{"compound": "YRh2", "space_group": "Fd-3m", "method": "DFT-LDA", "density of states N(E) averaged over approximately EF ± 0.2 eV [states/eV per atom]": 0.554}
{"compound": "D022 NbAl3", "space_group": "I4/mmm", "system": "under 6 GPa pressure", "method": "DFT-LDA", "density of states N(E) averaged over approximately EF ± 0.2 eV [states/eV per atom]": 0.121}
{"compound": "Ta3W3N4", "space_group": "P4mm", "method": "DFT (PBE)", "density of states N(E) averaged over approximately EF ± 0.2 eV [states/eV per atom]": 0.282}
{"compound": "FeTe", "system": "ultrathin sheet", "method": "PW91", "remark": "doubtful", "density of states N(E) averaged over approximately EF ± 0.2 eV [states/eV per atom]": 0.380, "spin polarization P close to the Fermi level [%]": -23.60}
{"compound": "Ti2WSi2Ge4", "space_group": "C2", "system": "uniaxial strain ε = +2.4% along [010]", "method": "DFT-LDA", "density of states N(E) averaged over approximately EF ± 0.2 eV [states/eV per atom]": 0.317}
{"compound": "MgAl2CGe", "space_group": "P3m1", "system": "under 1.5 GPa pressure", "method": "SCAN", "density of states N(E) averaged over approximately EF ± 0.2 eV [states/eV per atom]": 0.135}
{"compound": "HfZr2TiN4", "space_group": "Imm2", "system": "+1.5% biaxial strain in the (001) plane", "method": "DFT (PBE)", "density of states N(E) averaged over approximately EF ± 0.2 eV [states/eV per atom]": 0.316, "total energy per atom referenced to zero strain [meV atom⁻¹]": 8.390, "mean biaxial stress (tension positive) [GPa]": 7.781}
{"compound": "NiAs-type TiSb", "method": "LAK", "density of states N(E) averaged over approximately EF ± 0.2 eV [states/eV per atom]": 0.773}
{"compound": "WReS2Se2", "system": "ultrathin sheet", "method": "r2SCAN meta-GGA", "density of states N(E) averaged over approximately EF ± 0.2 eV [states/eV per atom]": 0.428}
{"compound": "ScZnTlC2", "space_group": "P-4m2", "system": "under 15 GPa pressure", "method": "RPBE", "remark": "doubtful", "density of states N(E) averaged over approximately EF ± 0.2 eV [states/eV per atom]": 0.098}
{"compound": "CoNi2Si6", "space_group": "Immm", "system": "uniaxial strain ε = +1% along [010]", "method": "DFT (PBEsol)", "density of states N(E) averaged over approximately EF ± 0.2 eV [states/eV per atom]": 0.148, "total energy per atom referenced to zero strain [meV atom⁻¹]": 0.427, "axial stress under uniaxial loading (tensile positive) [GPa]": 1.203}
{"compound": "PtCoNiSi6", "space_group": "I4mm", "system": "under 6 GPa pressure", "method": "DFT (PBE)", "density of states N(E) averaged over approximately EF ± 0.2 eV [states/eV per atom]": 0.132}
{"compound": "ZrZn3", "space_group": "Pm-3m", "method": "DFT (PBE)", "density of states N(E) averaged over approximately EF ± 0.2 eV [states/eV per atom]": 0.677, "Fermi-surface average of vF [10⁵ m/s]": 4.163, "modulus of rigidity (Hill average) [GPa]": 44.51, "isotropic Young's modulus in the Voigt–Reuss–Hill (VRH) scheme [GPa]": 115.3, "elastic constant C11 [GPa]": 125.1, "elastic constant C12 [GPa]": 78.17}
{"compound": "LaRu3Si2", "space_group": "P6/mmm", "system": "+2% (10-10) biaxial strain, out-of-plane dimension fixed", "method": "PBE+SOC", "density of states N(E) averaged over approximately EF ± 0.2 eV [states/eV per atom]": 1.005}
{"compound": "WCu", "space_group": "P4/mmm", "system": "-3% biaxial strain in the (001) plane, other dimensions held", "method": "DFT (PBEsol)", "density of states N(E) averaged over approximately EF ± 0.2 eV [states/eV per atom]": 0.649, "Fermi-surface average of vF [10⁵ m/s]": 5.864, "total energy per atom referenced to zero strain [meV atom⁻¹]": 47.57, "mean biaxial stress (tension positive) [GPa]": -19.95}
{"compound": "ZrNbB4", "space_group": "P6/mmm", "method": "DFT-LDA", "density of states N(E) averaged over approximately EF ± 0.2 eV [states/eV per atom]": 0.224}
{"compound": "HfN", "space_group": "P63mc", "system": "under 5 GPa pressure", "method": "DFT-LDA", "density of states N(E) averaged over approximately EF ± 0.2 eV [states/eV per atom]": 0.666}
{"compound": "Co3Au3Sn2", "space_group": "R-3m", "method": "DFT (PBE)", "remark": "doubtful: it relaxed to a cell whose proportions differ from the given one's by over 8%", "density of states N(E) averaged over approximately EF ± 0.2 eV [states/eV per atom]": 0.800, "spin polarization P close to the Fermi level [%]": -45.73, "maximum local spin moment [Bohr magnetons]": 1.757}
{"compound": "PtHgIn", "space_group": "P3m1", "system": "-3.6% equibiaxial strain in (0001)", "method": "r2SCAN meta-GGA", "density of states N(E) averaged over approximately EF ± 0.2 eV [states/eV per atom]": 0.388, "mean biaxial stress (tension positive) [GPa]": -2.633}
{"compound": "AgBiPI", "space_group": "Pm", "system": "at 1.5 GPa", "method": "DFT-LDA", "remark": "doubtful", "density of states N(E) averaged over approximately EF ± 0.2 eV [states/eV per atom]": 0.279}
{"compound": "BaNi2As2", "space_group": "C2/m", "system": "+2% equibiaxial strain in (001)", "method": "DFT-LDA", "density of states N(E) averaged over approximately EF ± 0.2 eV [states/eV per atom]": 0.761}
{"compound": "niccolite (NiAs)", "system": "initial space group P63/mmc", "method": "DFT (PBE)", "density of states N(E) averaged over approximately EF ± 0.2 eV [states/eV per atom]": 0.598, "Fermi-surface average of vF [10⁵ m/s]": 5.294, "energy relative to the Cmc21 phase [meV atom⁻¹]": 3.46}
{"compound": "CoIr2Si6", "space_group": "I4/mmm", "method": "PW91", "density of states N(E) averaged over approximately EF ± 0.2 eV [states/eV per atom]": 0.350}
{"compound": "PbCdSSe", "space_group": "Pmm2", "method": "AM05", "density of states N(E) averaged over approximately EF ± 0.2 eV [states/eV per atom]": 0.041}
{"compound": "Ga3Te", "space_group": "Fm-3m", "method": "PW91", "density of states N(E) averaged over approximately EF ± 0.2 eV [states/eV per atom]": 0.604}
{"compound": "ordered Hf0.25Ti0.75N", "space_group": "Cmmm", "system": "+2% equibiaxial strain in (001)", "method": "AM05", "density of states N(E) averaged over approximately EF ± 0.2 eV [states/eV per atom]": 0.442}
{"compound": "WNi", "space_group": "P4/mmm", "method": "DFT (PBE)", "density of states N(E) averaged over approximately EF ± 0.2 eV [states/eV per atom]": 0.958, "Fermi-surface average of vF [10⁵ m/s]": 3.828}
{"compound": "ordered SnSi1.5Ge0.5C2", "space_group": "P3m1", "method": "DFT-LDA", "density of states N(E) averaged over approximately EF ± 0.2 eV [states/eV per atom]": 0.157}
{"compound": "AuTe2Cl", "space_group": "Cmcm", "system": "uniaxial strain ε = +0.5% along [100]", "method": "PBE+D3(BJ)", "remark": "doubtful", "density of states N(E) averaged over approximately EF ± 0.2 eV [states/eV per atom]": 0.121}
{"compound": "SnSi2Ge3", "space_group": "P3m1", "system": "uniaxial strain ε = +2.4% along [1-100]", "method": "DFT (PBEsol)", "density of states N(E) averaged over approximately EF ± 0.2 eV [states/eV per atom]": 0.050, "total energy per atom referenced to zero strain [meV atom⁻¹]": 4.465, "axial stress under uniaxial loading (tensile positive) [GPa]": 2.576}
{"compound": "V2PAsS6", "space_group": "Cm", "method": "DFT-LDA", "density of states N(E) averaged over approximately EF ± 0.2 eV [states/eV per atom]": 0.572, "spin polarization P close to the Fermi level [%]": 90.17, "maximum local spin moment [Bohr magnetons]": 1.654}
{"compound": "ordered NbS1.5Se0.5", "system": "ultrathin sheet, in the unit cell of Mo2S3Se", "method": "DFT (PBEsol)", "density of states N(E) averaged over approximately EF ± 0.2 eV [states/eV per atom]": 0.845}